crystal; symmetry; case; theory; result; experimental value
tetragonal Pd3 Y2 Zn1; P4/mmm, #123; +1% equibiaxial strain in (001); DFT (r2SCAN); density 8.107 g/cm³; -
cubic lanthanum aluminium oxide; -; -2% equibiaxial strain in (001); DFT (r2SCAN); "density 6.721 g/cm³; mean distance to the closest neighbouring atom 2.021 Å; shortest O nearest-neighbour distance 1.854 Å; longest O–X distance (X = first-shell neighbor) 1.921 Å; lattice strain perpendicular to the (001) planes 1.558 %"; unstrained LaAlO3 (perovskite, R-3c): density 6.532 g/cm³ (from unit-cell volume)
rhombohedral F30 O6 W7; R-3, #148; -; r²SCAN+rVV10; "density 5.662 g/cm³; mean distance to the closest neighbouring atom 1.849 Å; a 8.561 Å; lattice parameter c 27.07 Å; avg. NN distance at the W site (6 neighbors) 1.856 Å"; -
LiH3N3C3S3Cl; R3m; -; DFT (PBEsol); "density 1.614 g/cm³; mean distance to the closest neighbouring atom 1.403 Å; a 8.562 Å; lattice parameter c 10.68 Å; mean radius of the first coordination shell around the sulfur site 1.644 Å"; -